Calculated properties

tetragonal NaAgSnTe2 (P4/nmm) was studied in r²SCAN+rVV10, where its net moment equals 0.00 μB/atom. MgPt3Sn5 (Imm2) was studied in GGA-PBEsol, where its net moment equals 0.00 μB/atom. RbGaSe2 (C2/c) was studied in r²SCAN+rVV10, where its net moment equals 0.00 μB/atom. Within r²SCAN, hexagonal Zr6SiSb2 (P-6) is found to have a net moment of 0.00 μB/atom. monoclinic RhGe (P2_1/c) was studied in r²SCAN, where its net moment equals 0.00 μB/atom. Within HSE, SnGeSiO6 (P42nm) is found to have a net moment of 0.00 μB/atom. Mg3ZnO4 (I4/mmm) was studied in r²SCAN, where its net moment equals 0.00 μB/atom. Zn16Ti15WO48 (R3) was studied in r²SCANh (remark: the magnetic order is undecided), where its net moment equals 0.03 μB/atom. Within r²SCAN, sphene (CaTiSiO5) (C2/c) is found to have a net moment of 0.00 μB/atom. SrGdSiN3 (Cmce) was studied in r²SCAN, where its net moment equals 0.00 μB/atom. Within r²SCAN, VNiPt (Ama2) is found to have a net moment of 0.00 μB/atom. Hf5Pd3 (P63/mcm) was studied in r²SCAN, where its net moment equals 0.00 μB/atom. Within HSE, cubic Mg6GeO8 (Fm-3m) is found to have a net moment of 0.00 μB/atom. Ba2BiScO6 (Fm-3m) was studied in GGA-PBEsol, where its net moment equals 0.00 μB/atom. rhombohedral LuAgS2 (R-3m) was studied in r²SCAN, where its net moment equals 0.00 μB/atom. Within r²SCAN, cubic Zn32S31 (P-43m) is found to have a net moment of 0.00 μB/atom. tetragonal Ca2Y4O4TeF6 (I4/mmm) was studied in r²SCAN, where its net moment equals 0.00 μB/atom. Within r²SCAN, tetragonal Hf2ZrC2N (P4/nmm) is found to have a net moment of 0.00 μB/atom. monoclinic Rb4Na3LiCa8I24 (Cm) was studied in r²SCAN+rVV10, where its net moment equals 0.00 μB/atom. Within r²SCAN, rhombohedral Ta6In3C4 (R3m) is found to have a net moment of 0.00 μB/atom. rhombohedral CdInAsS (R3m) was studied in r²SCAN+rVV10, where its net moment equals 0.00 μB/atom. Within r²SCAN+rVV10, orthorhombic ThSi (Cmcm) is found to have a net moment of 0.00 μB/atom. Within r²SCAN+U+rVV10, monoclinic NaCo3O6 (C2/m) is found to have a net moment of 0.00 μB/atom. Ba2La2Si2O9 (P21/c) was studied in r²SCAN, where its net moment equals 0.00 μB/atom. trigonal Tl3Si26 (P-3m1) was studied in r²SCAN+rVV10, where its net moment equals 0.00 μB/atom. Within r²SCAN, Al5P3Te3 (Cc) is found to have a net moment of 0.00 μB/atom. orthorhombic Cs2SrF4 (Pbam) was studied in r²SCAN, where its net moment equals 0.00 μB/atom. tetragonal Be2SnGeP4 (I-4) was studied in r²SCAN, where its net moment equals 0.00 μB/atom. tetragonal CsCa3SiAs (P4/nmm) was studied in r²SCAN, where its net moment equals 0.00 μB/atom. orthorhombic MoSi2 (Pnma) was studied in r²SCAN, where its net moment equals 0.00 μB/atom. orthorhombic Pt6SnBi (Cmcm) was studied in GGA-PBEsol, where its net moment equals 0.00 μB/atom. Within r²SCAN, NiAu17In9Sn9 (P31m) is found to have a net moment of 0.00 μB/atom.